## triclinic Zn4Al3GaP4O4 (space group P1, #1)
r2SCAN0 results
remark: doubtful: it includes the strain energy of another functional's geometry
energy of mixing from ZnGaPO and ZnAlPO in the Pca21 structure: 0.235 meV/atom